Computed values

| formula | symmetry | functional | total (electronic + ionic) dielectric constant |
|---|---|---|---|
| magnesium germanium nitride | #122 | LDA | 9.0 |
| PtZrGe | #216 | PBEsol | 20.7 |